{"formula": "GdCu5", "sg": "F-43m", "xc": "r²SCAN", "reflectance at 450 nm [%]": 56, "reflectance at 550 nm [%]": 55, "reflectance at 633 nm [%]": 60, "reflectance at 650 nm [%]": 59}
{"formula": "tetragonal ErSi2", "xc": "r²SCAN", "reflectance at 450 nm [%]": 58, "reflectance at 550 nm [%]": 61, "reflectance at 633 nm [%]": 63, "reflectance at 650 nm [%]": 64}
{"formula": "La2Pt2In", "sg": "Cmmm", "xc": "r²SCAN", "reflectance at 450 nm [%]": 42, "reflectance at 550 nm [%]": 45, "reflectance at 633 nm [%]": 49, "reflectance at 650 nm [%]": 50}
{"formula": "Ca3Pt2Si4", "sg": "C2/m", "xc": "r²SCAN", "reflectance at 450 nm [%]": 37, "reflectance at 550 nm [%]": 47, "reflectance at 633 nm [%]": 45, "reflectance at 650 nm [%]": 45}
{"formula": "Pd8PtAl2", "sg": "C2/m", "xc": "r²SCAN", "reflectance at 450 nm [%]": 59, "reflectance at 550 nm [%]": 64, "reflectance at 633 nm [%]": 66, "reflectance at 650 nm [%]": 66}
{"formula": "Ni7Ir3Si4", "sg": "C2/m, monoclinic", "xc": "r²SCAN", "reflectance at 450 nm [%]": 51, "reflectance at 550 nm [%]": 56, "reflectance at 633 nm [%]": 58, "reflectance at 650 nm [%]": 58}
{"formula": "Ca3Pd7B2", "sg": "R-3m, rhombohedral", "xc": "r²SCAN", "reflectance at 450 nm [%]": 51, "reflectance at 550 nm [%]": 58, "reflectance at 633 nm [%]": 58, "reflectance at 650 nm [%]": 59}
{"formula": "La3AlO", "sg": "Pm-3m, cubic", "xc": "r²SCAN+rVV10", "reflectance at 450 nm [%]": 63, "reflectance at 550 nm [%]": 59, "reflectance at 633 nm [%]": 67, "reflectance at 650 nm [%]": 67}
{"formula": "ScCoRuSi", "sg": "F-43m", "xc": "r²SCAN", "reflectance at 450 nm [%]": 44, "reflectance at 550 nm [%]": 40, "reflectance at 633 nm [%]": 53, "reflectance at 650 nm [%]": 54}
{"formula": "TlCu2Te2", "sg": "I4/mmm", "xc": "r²SCAN", "reflectance at 450 nm [%]": 44, "reflectance at 550 nm [%]": 35, "reflectance at 633 nm [%]": 28, "reflectance at 650 nm [%]": 26}
{"formula": "Ag2GeTe4", "sg": "I-42m", "xc": "r²SCAN+rVV10", "reflectance at 450 nm [%]": 23, "reflectance at 550 nm [%]": 20, "reflectance at 633 nm [%]": 33, "reflectance at 650 nm [%]": 34}
{"formula": "MnRhZn2", "sg": "Fm-3m", "xc": "r²SCAN", "reflectance at 450 nm [%]": 60, "reflectance at 550 nm [%]": 56, "reflectance at 633 nm [%]": 55, "reflectance at 650 nm [%]": 56}
{"formula": "K3SnAs3", "sg": "Cm, monoclinic", "xc": "r²SCAN+rVV10", "reflectance at 450 nm [%]": 33, "reflectance at 550 nm [%]": 30, "reflectance at 633 nm [%]": 27, "reflectance at 650 nm [%]": 26}
{"formula": "GdNiSi2", "sg": "Cmcm, orthorhombic", "xc": "r²SCAN", "reflectance at 450 nm [%]": 45, "reflectance at 550 nm [%]": 48, "reflectance at 633 nm [%]": 49, "reflectance at 650 nm [%]": 49}
{"formula": "Y4CSe3", "sg": "I4/mmm, tetragonal", "xc": "r²SCAN", "reflectance at 450 nm [%]": 21, "reflectance at 550 nm [%]": 22, "reflectance at 633 nm [%]": 18, "reflectance at 650 nm [%]": 15}
{"formula": "Cu15Al4Si", "sg": "P4/mmm, tetragonal", "xc": "r²SCAN", "reflectance at 450 nm [%]": 51, "reflectance at 550 nm [%]": 47, "reflectance at 633 nm [%]": 76, "reflectance at 650 nm [%]": 78}